Computed values

We ran transition-state theory on r2SCAN+rVV10 on (dimethylamino)trimethylsilane adsorbed on (101) surface of α-cristobalite SiO$_{2}$ at a coverage of 4.9 NH$_{2}$ nm⁻² (1.63 nm² periodic slab model) (remark: not checked against measurements; the slab has a lower form; the surface is metastable, as it has a lower form) and found that its Arrhenius activation energy for molecular desorption (250 °C) is 0.55 eV, its log10 of the pre-exponential for desorption of the adsorbed molecule without reaction, in s⁻¹, at 250 °C is 17.1, its common logarithm of k$_{des}$ in s⁻¹ for the molecularly adsorbed species leaving intact at 150 °C is 10.6, its common logarithm of k$_{des}$ in s⁻¹ for the molecularly adsorbed species leaving intact at 250 °C is 11.8 and its common logarithm of k$_{des}$ in s⁻¹ for the molecularly adsorbed species leaving intact at 350 °C is 12.7.
We ran transition-state theory on r2SCAN+rVV10 on MoCl5 adsorbed on a full inhibitor layer of butylphosphonic acid (bound by BuPO3H2 + OH* → PC4H10O3* + H2O; 4.5 per nm²), less one molecule per cell, on hydroxylated m-ZrO$_{2}$($\bar{1}$11) with 4.5 × 10¹⁴ bridging OH/cm² (1.33 nm² periodic slab model) (remark: not checked against measurements; the reference layer relaxed to a lower form; with estimated vibrations) and found that its Arrhenius activation energy for molecular desorption (400 °C) is 0.54 eV, its log10 of the pre-exponential for desorption of the adsorbed molecule without reaction, in s⁻¹, at 400 °C is 16.5, its common logarithm of k$_{des}$ in s⁻¹ for the molecularly adsorbed species leaving intact at 250 °C is 11.3, its common logarithm of k$_{des}$ in s⁻¹ for the molecularly adsorbed species leaving intact at 400 °C is 12.5 and its common logarithm of k$_{des}$ in s⁻¹ for the molecularly adsorbed species leaving intact at 550 °C is 13.2.